First-principles data

wurtzite gallium nitride in No. 186, Os atom occupying a Ga lattice site (Os_Ga), charge +2, spin 1/2, about Cs symmetry, nucleus: Ga with 4 N at 1.92 to 2.03 Å, 3.29 Å from the atom with the most spin, mean of 2 alike by PBEsol on HSE06 geometries => ⁶⁹Ga quadrupole coupling constant 26.0 MHz, net spin within the atom's Voronoi cell 0.009 electrons
β-gallium oxide in No. 12, C-Ge pair (C_O–Ge_Ga), charge 0, spin 1/2, on the Ga site with 4 O at a mean 1.84 Å and the O site with 3 Ga at a mean 1.87 Å, about C1 symmetry, nucleus: Ga with 3 O at 1.85 to 1.90 Å and 1 C at 1.89 Å, 1.89 Å from the atom with the most spin by HSE06 hybrid DFT => ⁶⁹Ga quadrupole coupling constant -38.2 MHz, η_Q 0.46, net spin within the atom's Voronoi cell 0.009 electrons, site-projected net spin of s character (PAW sphere) -0.009 electrons, spin-up minus spin-down p occupation in the atom's PAW sphere -0.004 electrons, N_d↑ − N_d↓ in the atom's PAW sphere 0.013 electrons